{"compound": "amorphous InGaZnO4 (cooled at 270 K/ps)", "system": "In atom (neighbours O at 2.10, 2.10, 2.13 and 2.14 Å; H at 2.06 Å; nearest metal Zn at 3.05 Å; 2.06 Å from the defect) at interstitial H (charge 0; as H on metal; nearest metals Zn at 1.8 Å, In at 2.1 Å, In at 2.7 Å, Ga at 3.2 Å and In at 3.5 Å)", "method": "HSE06 on r2SCAN geometries", "remark": "a learned potential made the glass; the structure isn't a minimum in HSE06; this method's Ga and In couplings were 30 to 70% too small in two measured radicals; the isotropic part lacks core polarization; this form is never the stable one in HSE06", "A_iso(¹¹⁵In) [MHz]": -384, "principal hyperfine parameter Aii of ¹¹⁵In (smallest in magnitude) [MHz]": -344, "¹¹⁵In hyperfine interaction along the principal axis of second-strongest coupling [MHz]": -402, "principal ¹¹⁵In hyperfine coupling constant of greatest magnitude [MHz]": -406}